Calculated properties

the (100) Cu1 Rh2 W1 surface in #139 (film thickness 3.9 Å) was studied in PET-OMAD-S (machine-learned potential), where its surface energy equals 2.45 J/m2.